DFT results

MgFe6P4 (P-6m2, no. 187), O substituting for P (6-fold site), on 1 of 12 sublattice sites by vdW-DF-C09 (remark: doubtful: the cells may be in different spin or electronic states, so their differences needn't come from the stated change) => density of states within about 0.4 eV of the Fermi energy 0.916 states/eV per atom, cell spin magnetic moment 19.37 μB, max. atomic spin moment ms 2.069 μB
In8Te3Se2S3 (Cm) by MS1 => density of states within about 0.4 eV of the Fermi energy 0.367 states/eV per atom
WTiMo2S8 (P3m1, no. 156), neutral W-on-Mo antisite (site 2 of 2), 36 atoms per supercell by optB88-vdW => density of states within about 0.4 eV of the Fermi energy 0.143 states/eV per atom
Ti7WC6N2 (Pm, no. 6), Pb substituting for Ti (site 1 of 7), on 1 of 14 sublattice sites by r2SCAN+rVV10 => density of states within about 0.4 eV of the Fermi energy 0.294 states/eV per atom
MgYCu2 (Fm-3m, no. 225) by WC (remark: doubtful: the k-mesh, or the interpolation on it, may be too coarse) => density of states within about 0.4 eV of the Fermi energy 0.690 states/eV per atom
La3Au8Al3 (P-1, no. 2) by HISS => density of states within about 0.4 eV of the Fermi energy 0.400 states/eV per atom
Pt3In2 (P63/mmc, no. 194) by optB88-vdW => density of states within about 0.4 eV of the Fermi energy 0.233 states/eV per atom
Zr2PtPdGa2 (P-6m2, no. 187) by r2SCAN => density of states within about 0.4 eV of the Fermi energy 0.602 states/eV per atom